r²SCAN run on monoclinic Lu1 N3 W1 [C2/c, #15] finished: hole mass (harmonic mean over directions) = 0.897 m_e
HSE run on orthorhombic Br1 Cs4 F2 H1 [Pmmm, #47] finished: hole mass (harmonic mean over directions) = 1.423 m_e
GGA-PBEsol run on monoclinic Ge1 Mg1 O4 Zn1 [Cm, #8] (remark: doubtful) finished: hole mass (harmonic mean over directions) = 2.517 m_e
r²SCAN run on monoclinic As1 Ba2 Bi1 Zn1 [P2₁/m, #11] finished: hole mass (harmonic mean over directions) = 0.138 m_e
r²SCAN run on monoclinic Ag2 Al2 S3 Te1 [C2, #5] (remark: doubtful) finished: hole mass (harmonic mean over directions) = 1.373 m_e
PBEsol+D3(BJ) run on Li9SbAs2 [Immm] finished: hole mass (harmonic mean over directions) = 0.314 m_e, energy of mixing from Li3Sb and Li3As in the Fm-3m structure = 7.989 meV/atom
LDA+SOC run on tetragonal silicon diselenide [P-4m2, #115] (remark: doubtful) finished: hole mass (harmonic mean over directions) = 0.700 m_e
r²SCAN run on InGa4P4As [Cm] finished: hole mass (harmonic mean over directions) = 0.215 m_e
GGA-PBEsol run on SnGeSi4 [I-4m2] (remark: doubtful: the gap is so narrow that the bands may be inverted) finished: hole mass (harmonic mean over directions) = 0.154 m_e
rev-vdW-DF2 run on triclinic Hf1 Pt2 S1 Se4 Te1 [P1, #1] finished: hole mass (harmonic mean over directions) = 0.776 m_e
DFT-LDA run on monoclinic Bi3 Cl4 Sb1 Se4 [Cm, #8] finished: hole mass (harmonic mean over directions) = 0.610 m_e, energy of mixing from SbSeCl and BiSeCl in the P21/m structure = -0.523 meV/atom
rev-vdW-DF2 run on triclinic As1 S4 Y1 [P-1, #2] (remark: doubtful) finished: hole mass (harmonic mean over directions) = 1.601 m_e
vdW-DF3-opt2 run on rhombohedral Al1 P1 Se3 [R3, #146], 2D form, 2 layers finished: hole mass (harmonic mean over directions) = 0.361 m_e
GGA-PBEsol run on triclinic Ga2 Se1 Te3 Zn1 [P1, #1] finished: hole mass (harmonic mean over directions) = 0.205 m_e, shear modulus (Hill average) = 21.95 GPa, Young's modulus (Hill average) = 54.72 GPa, highest zone-centre vibration of the computed cell = 227.5 cm⁻¹, Poisson's ratio (Hill average) = 0.247, longitudinal speed of sound in a polycrystal = 3.406 km/s
rVV10 run on monoclinic ordered In₀.₂₅Ga₀.₇₅Se [Cm, #8], 2D form, 2 layers finished: hole mass (harmonic mean over directions) = 1.794 m_e
r2SCAN+D3(BJ) run on monoclinic Bi1 In1 S1 [C2/m, #12], 2D form, 2 layers finished: hole mass (harmonic mean over directions) = 0.172 m_e
rev-vdW-DF2 run on monoclinic Hf2 S8 Sn1 Zr1 [Pm, #6] finished: hole mass (harmonic mean over directions) = 0.681 m_e
DFT-LDA run on monoclinic Ag1 Cr1 F1 O3 [C2/m, #12] finished: hole mass (harmonic mean over directions) = 3.684 m_e
GGA-PBEsol run on monoclinic barium metatantalate [C2/m, #12] finished: hole mass (harmonic mean over directions) = 1.256 m_e, shear modulus (Hill average) = 44.34 GPa, Young's modulus (Hill average) = 114.8 GPa, Poisson's ratio (Hill average) = 0.294, longitudinal speed of sound in a polycrystal = 4.631 km/s
WC run on tetragonal Cs1 H2 K1 Pd1 [I4mm, #107] finished: hole mass (harmonic mean over directions) = 1.713 m_e
r2SCAN+rVV10+SOC run on orthorhombic Cd1 Hg1 Mg1 S3 [Imm2, #44] finished: hole mass (harmonic mean over directions) = 0.408 m_e
r2SCAN+rVV10 run on ZrSn2PtSe8 [C2], sheet, 2 layers finished: hole mass (harmonic mean over directions) = 0.632 m_e
DFT-LDA run on trigonal Al2 Mg2 Se3 Te2 [P-3m1, #164], 2D form, 1 layer finished: hole mass (harmonic mean over directions) = 0.593 m_e
WC run on trigonal O6 Sn1 Ti2 [P-31m, #162] finished: hole mass (harmonic mean over directions) = 1.331 m_e
rev-vdW-DF2 run on triclinic S7 Se1 [P1, #1] finished: hole mass (harmonic mean over directions) = 1.067 m_e, energy of mixing from Se and S in the C2221 structure = 9.154 meV/atom
r²SCAN run on LuScCF2 [C2/m] (remark: doubtful) finished: hole mass (harmonic mean over directions) = 1.263 m_e
r²SCAN run on Y4CuAg3Se8 [P3m1] finished: hole mass (harmonic mean over directions) = 0.615 m_e, energy of mixing from YCuSe2 and YAgSe2 in the P3m1 structure = 7.397 meV/atom
r2SCAN+D3(BJ) run on monoclinic Al4 As1 In1 P3 Sb1 [Cm, #8] finished: hole mass (harmonic mean over directions) = 0.344 m_e
r2SCAN+D3(BJ) run on orthorhombic Al1 As2 Ga4 P3 [F222, #22] finished: hole mass (harmonic mean over directions) = 0.215 m_e
GGA-PBEsol run on Cs2NaLiGe2F12 [C2] (remark: doubtful) finished: hole mass (harmonic mean over directions) = 7.410 m_e
mBEEF run on monoclinic Al1 N7 Sc6 [C2/m, #12] finished: hole mass (harmonic mean over directions) = 0.380 m_e
vdW-DF3-opt2 run on KLiZnTe2 [I-4m2] (remark: doubtful) finished: hole mass (harmonic mean over directions) = 0.673 m_e